Calculated properties

diamond-cubic Ge (Fd-3m), Re on Ge's site, charge -1
functional: r2SCAN meta-GGA
nearest-neighbor Re–Ge distance (4 Ge atoms): 2.39 angstrom
Re–Ge bond-stretching stiffness for each of the 4 Ge atoms closest to Re: 11.9 eV/Å²